Computed values

Formula  Symmetry  Case  Functional  Remark  Result  experiment
Mn3Ga  P2_1/m  +0.5% biaxial strain in the (010) plane  DFT-PBE  doubtful: the run may have ended in a false, metastable or unconverged electronic or spin state  DOS near E_F (about ±0.2 eV) 0.816 states/eV per atom; max. atomic spin moment m_s 2.692 Bohr magnetons  unstrained Mn3Ga (D0_22, I4/mmm): ordered moment = 3.29 μB (for Mn, 2b site, total magnitude, tilted 21 deg from c-axis, neutron diffraction)
Pd2InBi  Pmn21  -  DFT-r2SCAN  -  DOS near E_F (about ±0.2 eV) 0.412 states/eV per atom  -